Computed values

r²SCAN+rVV10 run on amorphous C53H47 at 1.715 g/cm³ (remark: a learned potential made the glass; this method failed its lab check; its conductivities tend to be low) finished: AF thermal conductivity at 300 K = 0.835 W/mK, coefficient of thermal diffusivity at 300 K = 0.461 mm²/s
r²SCAN+rVV10 run on amorphous Ge19Si22As29Se30 (remark: a learned potential made the glass; this method failed its lab check; its conductivities tend to be low) finished: AF thermal conductivity at 300 K = 0.205 W/mK, coefficient of thermal diffusivity at 300 K = 0.139 mm²/s
r²SCAN+rVV10 run on amorphous As47Te53 (remark: a learned potential made the glass; this method failed its lab check; its conductivities tend to be low) finished: AF thermal conductivity at 300 K = 0.130 W/mK, coefficient of thermal diffusivity at 300 K = 0.104 mm²/s
r²SCAN+rVV10 run on amorphous 65Al2O3·24P2O5·11B2O3 (remark: a learned potential made the glass; this method failed its lab check; its conductivities tend to be low) finished: AF thermal conductivity at 300 K = 0.994 W/mK, coefficient of thermal diffusivity at 300 K = 0.469 mm²/s
r²SCAN+rVV10 run on amorphous Si0.77Y0.18Ca0.05O0.873N0.658 (remark: a learned potential made the glass; this method failed its lab check; its conductivities tend to be low) finished: AF thermal conductivity at 300 K = 0.875 W/mK, coefficient of thermal diffusivity at 300 K = 0.443 mm²/s
r²SCAN+rVV10 run on amorphous 48.6Ta2O5·38.3Nb2O5·13.1GeO2 (remark: a learned potential made the glass; this method failed its lab check; its conductivities tend to be low) finished: AF thermal conductivity at 300 K = 0.668 W/mK, coefficient of thermal diffusivity at 300 K = 0.322 mm²/s
r²SCAN+rVV10 run on amorphous 46.2TiO2·20Nb2O5·18.5Ta2O5·15.4Bi2O3 (remark: a learned potential made the glass; this method failed its lab check; its conductivities tend to be low) finished: AF thermal conductivity at 300 K = 0.707 W/mK, coefficient of thermal diffusivity at 300 K = 0.315 mm²/s
r²SCAN+rVV10 run on amorphous 88.9ZnO·8.3Al2O3·2.8In2O3 (remark: a learned potential made the glass; this method failed its lab check; its conductivities tend to be low) finished: AF thermal conductivity at 300 K = 0.740 W/mK, coefficient of thermal diffusivity at 300 K = 0.277 mm²/s
r²SCAN+rVV10 run on amorphous Ge11As11Se78 (remark: a learned potential made the glass; this method failed its lab check; its conductivities tend to be low) finished: AF thermal conductivity at 300 K = 0.131 W/mK, coefficient of thermal diffusivity at 300 K = 0.102 mm²/s
r²SCAN+rVV10 run on amorphous B57N31H12 (at.%, 2.640 g/cc) (remark: a learned potential made the glass; this method failed its lab check; its conductivities tend to be low) finished: AF thermal conductivity at 300 K = 1.93 W/mK, coefficient of thermal diffusivity at 300 K = 0.789 mm²/s
r²SCAN+rVV10 run on amorphous C69N13Si11O7 at 3.003 g/cm³ (remark: a learned potential made the glass; the glass is under strong stress; the alloy has partly unmixed; this method failed its lab check; its conductivities tend to be low) finished: AF thermal conductivity at 300 K = 1.65 W/mK, coefficient of thermal diffusivity at 300 K = 0.780 mm²/s
r²SCAN+rVV10 run on amorphous Si67La33 oxynitride with 39% N (remark: a learned potential made the glass; this method failed its lab check; its conductivities tend to be low) finished: AF thermal conductivity at 300 K = 0.708 W/mK, coefficient of thermal diffusivity at 300 K = 0.357 mm²/s
r²SCAN+rVV10 run on amorphous In5Ge9Sb23Se63 (remark: a learned potential made the glass; this method failed its lab check; its conductivities tend to be low) finished: AF thermal conductivity at 300 K = 0.158 W/mK, coefficient of thermal diffusivity at 300 K = 0.120 mm²/s
r²SCAN+rVV10 run on amorphous Ge24As30Se20S26 (remark: a learned potential made the glass; this method failed its lab check; its conductivities tend to be low) finished: AF thermal conductivity at 300 K = 0.162 W/mK, coefficient of thermal diffusivity at 300 K = 0.115 mm²/s
r²SCAN+rVV10 run on amorphous In9As34Se57 (remark: a learned potential made the glass; this method failed its lab check; its conductivities tend to be low) finished: AF thermal conductivity at 300 K = 0.156 W/mK, coefficient of thermal diffusivity at 300 K = 0.113 mm²/s
r²SCAN+rVV10 run on amorphous 86.6SiO2·10.3MgO·3.1P2O5 (remark: a learned potential made the glass; this method failed its lab check; its conductivities tend to be low) finished: AF thermal conductivity at 300 K = 0.874 W/mK, coefficient of thermal diffusivity at 300 K = 0.507 mm²/s
r²SCAN+rVV10 run on melt-quenched amorphous Si-Ti-O (cation ratio Si:Ti = 92:8) (remark: a learned potential made the glass; this method failed its lab check; its conductivities tend to be low) finished: AF thermal conductivity at 300 K = 0.917 W/mK, coefficient of thermal diffusivity at 300 K = 0.558 mm²/s
r²SCAN+rVV10 run on amorphous Ge19Ga11Te58Se12 (remark: a learned potential made the glass; this method failed its lab check; its conductivities tend to be low) finished: AF thermal conductivity at 300 K = 0.131 W/mK, coefficient of thermal diffusivity at 300 K = 0.108 mm²/s
r²SCAN+rVV10 run on amorphous Si12Te82Se6 (remark: a learned potential made the glass; this method failed its lab check; its conductivities tend to be low) finished: AF thermal conductivity at 300 K = 0.121 W/mK, coefficient of thermal diffusivity at 300 K = 0.110 mm²/s
r²SCAN+rVV10 run on amorphous 66.7SiO2·19.3K2O·14Na2O (remark: a learned potential made the glass; this method failed its lab check; its conductivities tend to be low) finished: AF thermal conductivity at 300 K = 0.600 W/mK, coefficient of thermal diffusivity at 300 K = 0.327 mm²/s
r²SCAN+rVV10 run on amorphous (In2O3)0.905(ZnO)0.095 (remark: a learned potential made the glass; this method failed its lab check; its conductivities tend to be low) finished: AF thermal conductivity at 300 K = 0.798 W/mK, coefficient of thermal diffusivity at 300 K = 0.323 mm²/s
r²SCAN+rVV10 run on amorphous 57.3Ta2O5·38.7SiO2·4Al2O3 (remark: a learned potential made the glass; this method failed its lab check; its conductivities tend to be low) finished: AF thermal conductivity at 300 K = 0.584 W/mK, coefficient of thermal diffusivity at 300 K = 0.293 mm²/s
r²SCAN+rVV10 run on amorphous Sb11Se82S7 (remark: a learned potential made the glass; this method failed its lab check; its conductivities tend to be low) finished: AF thermal conductivity at 300 K = 0.132 W/mK, coefficient of thermal diffusivity at 300 K = 0.101 mm²/s
r²SCAN+rVV10 run on amorphous Ta58Ga19Ti16Nb7 oxide (remark: a learned potential made the glass; this method failed its lab check; its conductivities tend to be low) finished: AF thermal conductivity at 300 K = 0.753 W/mK, coefficient of thermal diffusivity at 300 K = 0.328 mm²/s